When CdI2-type rhodium ditelluride is calculated with PBEsol + SOC, the ħω_p,a is 5.6 eV and the c-axis plasma frequency is 4.2 eV. When C15 Laves phase TaV2 is calculated with r2SCAN meta-GGA, the intraband plasma frequency Ωp is 3.2 eV, the rms electron speed at EF is 0.16 ×10⁶ m/s, the total DOS at the Fermi level (both spins) is 2.23 per eV per atom, the λe-ph is 1.09, the transport e-ph coupling strength (λtr) is 1.30 and the phonon energy ħω where cumulative λtr(ω) reaches λtr/2 is 24 meV. We ran r2SCAN meta-GGA on the Nd-Tl compound NdTl (space group Pm-3m) and found that its intraband plasma frequency Ωp is 3.5 eV, its rms electron speed at EF is 0.46 ×10⁶ m/s, its ħω_ln is 5.6 meV, its coupling-weighted RMS phonon energy is 8.0 meV, its λ⟨(ħω)²⟩ is 18 meV² and its phonon energy at 50% of the integrated e-ph coupling strength λ is 5.9 meV. We ran r2SCAN meta-GGA on the Ba-Pd-In compound BaPdIn6 (space group P4/mmm) and found that its intraband plasma frequency Ωp is 5.1 eV, its rms electron speed at EF is 0.93 ×10⁶ m/s, its total DOS at the Fermi level (both spins) is 0.31 per eV per atom, its λe-ph is 0.38, its transport e-ph coupling strength (λtr) is 0.37 and its phonon energy ħω where cumulative λtr(ω) reaches λtr/2 is 9.1 meV.